Computed values

compound; space group; theory; result
orthorhombic AgBiSBr2; Cmcm; r2SCAN+rVV10; "DOS effective mass m_d* of the conduction band 0.60 mₑ; electron effective density of states (Nc) at 300 K 1.2e+19 per cm³; splitting between the lowest and second-lowest conduction bands 0.86 eV; effective hole mass 0.82 mₑ; hole density-of-states effective mass 0.98 mₑ; effective density of states in the valence band at 300 K 2.4e+19 per cm³"
orthorhombic Cs2PtP2; Cmcm; r2SCAN+rVV10; "DOS effective mass m_d* of the conduction band 1.8 mₑ; electron effective density of states (Nc) at 300 K 6.1e+19 per cm³; splitting between the lowest and second-lowest conduction bands 0.33 eV; effective hole mass 0.76 mₑ; hole density-of-states effective mass 2.7 mₑ; effective density of states in the valence band at 300 K 1.1e+20 per cm³"
monoclinic C7H10F6O3; P21; r2SCAN+rVV10; "DOS effective mass m_d* of the conduction band 1.5 mₑ; electron effective density of states (Nc) at 300 K 4.7e+19 per cm³; splitting between the lowest and second-lowest conduction bands 0.29 eV; effective hole mass 6.9 mₑ; hole density-of-states effective mass 7.5 mₑ; effective density of states in the valence band at 300 K 5.1e+20 per cm³"
Ca8AuBi5; I-4; r2SCAN+rVV10; "DOS effective mass m_d* of the conduction band 5.3 mₑ; electron effective density of states (Nc) at 300 K 3e+20 per cm³; splitting between the lowest and second-lowest conduction bands 0.16 eV; effective hole mass 0.78 mₑ; hole density-of-states effective mass 1.8 mₑ; effective density of states in the valence band at 300 K 6.1e+19 per cm³"
monoclinic NaGaCr2O8; C2/m; r²SCAN; "DOS effective mass m_d* of the conduction band 4.5 mₑ; electron effective density of states (Nc) at 300 K 2.4e+20 per cm³; splitting between the lowest and second-lowest conduction bands 0.30 eV; effective hole mass 2.4 mₑ; hole density-of-states effective mass 4.4 mₑ; effective density of states in the valence band at 300 K 2.3e+20 per cm³"
monoclinic BaSr2Y2Cu2PtO10; Cm; r²SCAN; "DOS effective mass m_d* of the conduction band 10 mₑ; electron effective density of states (Nc) at 300 K 8e+20 per cm³; CB1–CB2 separation within the CBM spin channel 0.92 eV; ΔE from CBM to opposite-spin CBM 0.08 eV; effective hole mass 5.9 mₑ; hole density-of-states effective mass 4.4 mₑ"
orthorhombic KMg4(PO4)3; Pnnm; r²SCAN; "DOS effective mass m_d* of the conduction band 0.50 mₑ; electron effective density of states (Nc) at 300 K 8.9e+18 per cm³; splitting between the lowest and second-lowest conduction bands 0.42 eV; effective hole mass 12 mₑ; hole density-of-states effective mass 9.7 mₑ; effective density of states in the valence band at 300 K 7.6e+20 per cm³"
monoclinic Ba2TeS4; P21/m; r2SCAN+rVV10; "DOS effective mass m_d* of the conduction band 0.81 mₑ; electron effective density of states (Nc) at 300 K 1.8e+19 per cm³; splitting between the lowest and second-lowest conduction bands 0.29 eV; effective hole mass 1.6 mₑ; hole density-of-states effective mass 3.0 mₑ; effective density of states in the valence band at 300 K 1.3e+20 per cm³"
BaAcNpO6; P-31c; r²SCAN; "DOS effective mass m_d* of the conduction band 48 mₑ; electron effective density of states (Nc) at 300 K 8.3e+21 per cm³; splitting between the lowest and second-lowest conduction bands 0.00 eV; effective hole mass 2.2 mₑ; hole density-of-states effective mass 4.5 mₑ; effective density of states in the valence band at 300 K 2.4e+20 per cm³"
trigonal HfZr2Se6; P-31m; r2SCAN+rVV10; "DOS effective mass m_d* of the conduction band 1.7 mₑ; electron effective density of states (Nc) at 300 K 5.8e+19 per cm³; splitting between the lowest and second-lowest conduction bands 0.33 eV; effective hole mass 0.54 mₑ; hole density-of-states effective mass 2.0 mₑ; effective density of states in the valence band at 300 K 7e+19 per cm³"
orthorhombic Ba2MnZrSe5; Cmc21; r2SCAN+rVV10; "DOS effective mass m_d* of the conduction band 0.98 mₑ; electron effective density of states (Nc) at 300 K 2.4e+19 per cm³; CB1–CB2 separation within the CBM spin channel 0.17 eV; effective hole mass 3.8 mₑ; hole density-of-states effective mass 4.3 mₑ; effective density of states in the valence band at 300 K 2.2e+20 per cm³"
cubic BaCu3Ti4O12; Im-3; r²SCAN; "DOS effective mass m_d* of the conduction band 6.3 mₑ; electron effective density of states (Nc) at 300 K 4e+20 per cm³; CB1–CB2 separation within the CBM spin channel 0.03 eV; effective hole mass 3.2 mₑ; hole density-of-states effective mass 10 mₑ; effective density of states in the valence band at 300 K 8e+20 per cm³"
rhombohedral Cs2KZrF6; R-3; r²SCAN; "DOS effective mass m_d* of the conduction band 1.2 mₑ; electron effective density of states (Nc) at 300 K 3.3e+19 per cm³; CB1–CB2 separation within the CBM spin channel 0.00 eV; hole density-of-states effective mass 22 mₑ; effective density of states in the valence band at 300 K 2.5e+21 per cm³"
C4H17MnN3O10S; P-1; r2SCAN+U+rVV10; "DOS effective mass m_d* of the conduction band 11 mₑ; electron effective density of states (Nc) at 300 K 9.2e+20 per cm³; CB1–CB2 separation within the CBM spin channel 0.32 eV; ΔE from CBM to opposite-spin CBM 0.02 eV; effective hole mass 9.0 mₑ; hole density-of-states effective mass 5.0 mₑ"
monoclinic Rb2TeBr4F2; C2/m; r2SCAN+rVV10; "DOS effective mass m_d* of the conduction band 3.3 mₑ; electron effective density of states (Nc) at 300 K 1.5e+20 per cm³; splitting between the lowest and second-lowest conduction bands 0.51 eV; effective hole mass 1.7 mₑ; hole density-of-states effective mass 6.8 mₑ; effective density of states in the valence band at 300 K 4.5e+20 per cm³"
tetragonal Fr2YbI4; I4/mmm; r2SCAN+rVV10; "DOS effective mass m_d* of the conduction band 0.34 mₑ; electron effective density of states (Nc) at 300 K 5e+18 per cm³; splitting between the lowest and second-lowest conduction bands 0.03 eV; hole density-of-states effective mass 35 mₑ; effective density of states in the valence band at 300 K 5.2e+21 per cm³; energy separation ΔE to the next valence band 0.00 eV"